crystal, space group, functional, remark, result
Fm-3m NaH(100) on P21/c ZrO2(11-1), -, r²SCAN+rVV10, -, work of separation W_sep 0.754 J/m2; shortest distance across the interface 2.15 Å; interfacial dipole energy -2.29 eV
InHfIr2, "I4/mmm, #139", r2SCAN meta-GGA, -, bulk modulus B 220 GPa
cubic ScSb(100) on top of tetragonal Ba4Sb2O(001), -, r²SCAN+rVV10 with HSE06 band edges, this method failed a lab check: a barrier's change between two metals on one substrate, φ_Bn 0.495 eV; φ_Bp 0.461 eV
CdTe/Zn0.3125Cd0.5625Mg0.125Te on CdTe(001), -, HSE06 + SOC, -, CBO (Zn0.3125Cd0.5625Mg0.125Te − CdTe) 0.171 eV; VBO (CdTe − Zn0.3125Cd0.5625Mg0.125Te) 0.0175 eV; calculated band gap of CdTe 1.27 eV; calculated band gap of Zn0.3125Cd0.5625Mg0.125Te 1.45 eV
In4BeTl2F8, "P-4n2, #118", derived from HSE06 and from an estimate of the branch point (r²SCAN+rVV10), -, E_BP − E_VBM (shifted) 0.26 eV
Fm-3m RbBr(100) on I4/mmm Ca2ZnN2(001), -, r²SCAN+rVV10, -, work of separation W_sep 0.286 J/m2; shortest distance across the interface 3.22 Å; interfacial dipole energy -0.301 eV
P42/mnm IrO2(110) on Fm-3m NaI(100), -, r²SCAN+rVV10 with HSE06 band edges, this method failed a lab check: a barrier's change between two metals on one substrate, φ_Bn 2.58 eV; φ_Bp 1.89 eV
rhombohedral B(11-20) on tetragonal BaTiO3(110), -, r²SCAN+rVV10, -, work of separation W_sep 1.88 J/m2; shortest distance across the interface 1.36 Å; interfacial dipole energy 0.672 eV
cubic NaCl(100) grown on monoclinic HfO2(111), -, r²SCAN+rVV10 with HSE06 band edges, -, VBO (NaCl − HfO2) -0.613 eV; CBO (NaCl − HfO2) 0.407 eV
tetragonal Zr3GeO8(001) on aragonite-type LaBO3(101), -, r²SCAN+rVV10, -, work of separation W_sep 1.31 J/m2; shortest distance across the interface 1.56 Å; interfacial dipole energy 1.65 eV
hexagonal Ti(10-10) on zircon-type ZrSiO4(110), -, r²SCAN+rVV10, -, shortest distance across the interface 2.14 Å; interfacial dipole energy -0.193 eV
AlReHf2, "P4/mmm, #123", r2SCAN meta-GGA, -, magnetization M 0.00 μB per atom
Fm-3m Al(111) on Fm-3m HfO2(111), -, r²SCAN+rVV10, this method failed a lab check: work of separation, work of separation W_sep 0.945 J/m2
rock-salt KH(100) on cubic RbH(100), -, r²SCAN+rVV10, -, work of separation W_sep 0.140 J/m2; shortest distance across the interface 3.09 Å; interfacial dipole energy 0.0597 eV
orthorhombic Na2S5(001) on tetragonal Ba3SiO5(001), -, r²SCAN+rVV10, -, work of separation W_sep 0.895 J/m2; shortest distance across the interface 1.61 Å; interfacial dipole energy 2.25 eV
"fcc Ag(110) on orthorhombic BaMgF4(010), coincidence cell 2", -, r²SCAN+rVV10, this method failed a lab check: work of separation, work of separation W_sep 0.419 J/m2
"Fm-3m SrF2(111) on P-3m1 Pr2O3(0001), fit 3", -, r²SCAN+rVV10 with HSE06 band edges, 4f levels left out, VBO (SrF2 − Pr2O3) -3.84 eV; CBO (SrF2 − Pr2O3) 0.0387 eV
cubic BeSe(110) on tetragonal ZrO2(100), -, r²SCAN+rVV10, -, work of separation W_sep 1.63 J/m2; shortest distance across the interface 1.60 Å; interfacial dipole energy 2.40 eV
F-43m ZnTe(110) on F-43m BeS(110), -, r²SCAN+rVV10, -, work of separation W_sep 0.180 J/m2; shortest distance across the interface 3.56 Å; interfacial dipole energy -0.142 eV
zinc-blende BeTe(110) grown on cubic CdS(110), -, r²SCAN+rVV10 with HSE06 band edges, -, VBO (BeTe − CdS) 1.22 eV; CBO (BeTe − CdS) 1.50 eV
hexagonal PtSb(10-10) on rock-salt NaH(100), -, r²SCAN+rVV10, this method failed a lab check: work of separation, work of separation W_sep 0.273 J/m2
orthorhombic Cu3Sn(100) on cubic Li3Sb(111), -, r²SCAN+rVV10, -, shortest distance across the interface 2.40 Å; interfacial dipole energy 1.55 eV
rock-salt KF(100) grown on rhombohedral RbHoSe2(10-14), -, r²SCAN+rVV10 with HSE06 band edges, 4f levels left out, VBO (KF − RbHoSe2) -4.58 eV; CBO (KF − RbHoSe2) 1.25 eV
cubic AlP(110) grown on tetragonal CuGaS2(110), -, r²SCAN+rVV10 with HSE06 band edges, -, VBO (AlP − CuGaS2) -0.112 eV; CBO (AlP − CuGaS2) -0.0306 eV
Pm-3m CoGa(110) on Fm-3m MgO(100), -, r²SCAN+rVV10, -, shortest distance across the interface 2.40 Å; interfacial dipole energy 1.58 eV
cubic HoTl(110) on top of TiO2(101) [I41/amd], -, r²SCAN+rVV10 with HSE06 band edges, this method failed a lab check: a barrier's change between two metals on one substrate; 4f levels left out, φ_Bn 0.0598 eV; φ_Bp 3.53 eV
CoV5Si2, "P-4m2, #115", r2SCAN meta-GGA, -, theoretical density 6.26 g/cc; energy relative to competing phases 5 meV atom⁻¹; energy of cohesion 5.17 eV/atom; total DOS at the Fermi energy 0.74 per eV per atom
"cubic RbCl(100) on cubic BaS(100), coincidence cell 2", -, r²SCAN+rVV10, -, work of separation W_sep 0.232 J/m2; shortest distance across the interface 3.60 Å; interfacial dipole energy 0.0607 eV
body-centered tetragonal In(110) on orthorhombic AlGaN2(100) [wurtzite (11-20)], -, r²SCAN+rVV10, this method failed a lab check: work of separation, work of separation W_sep 1.25 J/m2
Zr3MgN, "P3m1, #156", r2SCAN meta-GGA, -, calculated band gap E_g 0.00 eV
oP10-CrB4(101) on trigonal BaMg2As2(0001), -, r²SCAN+rVV10, -, shortest distance across the interface 2.25 Å; interfacial dipole energy 2.25 eV
Fe(110) on In2O3(110) (bixbyite structure), -, r²SCAN+rVV10 with HSE06 band edges, -, φ_Bn -0.425 eV